{"compound": "Si₀.₅Ge₀.₅(100) slab with one Si-bound OH and one Ge-bound H per dimer, alternating between the two sides of the row", "system": "surface Ge atom (bonded to H, Si and Ge, and to Ru of the adsorbate; 1.4 Å below the adsorbate-free surface's top heavy atom) beside reacted RuO4 (split into O2Ru (on Ge and Si), O (on Si) and O (on Ge and Si)), adsorbate coverage of 0.82 per nm²", "method": "PBEsol ΔSCF on r²SCAN+rVV10 geometries", "remark": "its lab check passed, but had no case like this; one random arrangement of the alloy; a 3p hole stands in for the 3d one; other products may be lower", "Ge 3d5/2 BE (vs. E_vac of the adsorbate-free surface, one-point calibration to experiment) [eV]": 33.46, "Ge 3d5/2 core-level shift with respect to the substrate line [eV]": 0.09}
{"compound": "Ge(100)-(2×1) slab with one OH at the same end of every dimer in a row and one H at the opposite end", "system": "surface Ge atom (bonded to 3 Ge, and to O of the adsorbate; 1.7 Å below the adsorbate-free surface's top heavy atom) beside reacted CO (turned into CHO2 (with OH from the slab, on Ge)), adsorbate coverage of 0.78 per nm²", "method": "r²SCAN ΔSCF on r²SCAN+rVV10 geometries", "remark": "a 3p hole stands in for the 3d one; other products may be lower", "Ge 3d5/2 BE (vs. E_vac of the adsorbate-free surface, one-point calibration to experiment) [eV]": 34.53, "Ge 3d5/2 core-level shift with respect to the substrate line [eV]": 0.69, "ΔBE_initial(Ge 3d5/2) vs. substrate peak [eV]": 0.47, "core-hole screening contribution to the Ge 3d5/2 BE shift relative to the substrate signal [eV]": 0.22}